Calculated properties

1. clean Ru(0001), full inhibitor layer of butylamine (bound by BuNH2 → C4H10N* + ½ H2), 1.57 nm² supercell, coverage of 2.5 molecules/nm²: r2SCAN+rVV10 widest opening diameter with the most weakly bound molecule removed 4.7 Å, θ_vdW 0.80, diameter of the largest opening between the molecules 2.3 Å, ⟨z_top⟩ of the adsorbed molecules relative to the surface 4.2 Å
2. SiCl₄/rutile SnO₂(110), hydroxylated (terminal OH: 4.7 nm⁻², bridging OH: 4.7 nm⁻²), adsorbed as the whole molecule, 0.78 per square nanometre: RPA@PBEsol//r2SCAN+rVV10 (remark: not checked against measurements; depends on the slab's thickness) energy of adsorption, negative when adsorption is favorable -0.32 eV
3. ALD surface step Al(N(CH₃)₂)Cl₂* → AlCl₂* + N(CH₃)₂* on the Al/Sc-terminated Al₃Sc(111) slab: rev-vdW-DF2 (remark: this method missed its lab check) E_TS − E_IS, with the adsorbed reactant as initial state 0.83 eV, transition-state energy referenced to the vapour-phase reactant -1.20 eV
4. gas-phase dissociative electron attachment e⁻ + Si(OH)2(OMe)2 → Si(OH)(OMe)2⁻ + OH: ωB97M-V//ωB97X-D3(BJ) (remark: not checked against measurements) thermochemical threshold at 0 K 4.40 eV